First-principles data

r²SCAN on HSE06 geometries gives a substitutional Hf impurity at the Al site (HfAl) in α-aluminum oxide (charge 0, spin 1/2, about C3 symmetry, nucleus: Al with 6 O at 1.84 to 1.97 Å, 3.62 Å from the atom with the most spin, mean of 3 alike) a quadrupole coupling eQVzz/h of ²⁷Al of 2.27 MHz and a net spin on the atom (in its Voronoi cell) of 0.001 electrons.